Computed values

Formula; Case; Functional; Remark; Result
adsorbed NiCl2 on Si-terminated NiSi2(111) carrying 7.8 pre-adsorbed H per nm²; in-plane cell area 1.15 nm²; rev-vdW-DF2; "the layer rearranges into a higher form than its reference, and a lower one may exist; it may split as it lands"; "shortest bond from adsorbate Ni to surface Si 2.36 Å; shortest bond from adsorbate Ni to surface Ni 2.37 Å; shortest bond from adsorbate Cl to surface Si 2.26 Å; longest Ni-Cl bond length within the adsorbate 2.35 Å"
Ni(Me-amd) adsorbed on Ni/Si-terminated NiSi(010) (axes b < a < c); Me-amd: N,N'-dimethylacetamidinate; rev-vdW-DF2; -; "shortest bond from adsorbate Ni to surface Si 2.19 Å; shortest bond from adsorbate Ni to surface Ni 2.40 Å; shortest bond from adsorbate N to surface Si 1.85 Å; shortest bond from adsorbate N to surface Ni 2.05 Å; longest C-N bond length within the adsorbate 1.48 Å; C-C bond length within the adsorbate 1.50 Å"